Computed values

BaPbC4N4S4 (C2) by WC (remark: doubtful: it includes the strain energy of another functional's geometry) → formation energy referenced to the C2/c phases of PbC₂N₂S₂ and BaC₂N₂S₂ 6.176 meV/atom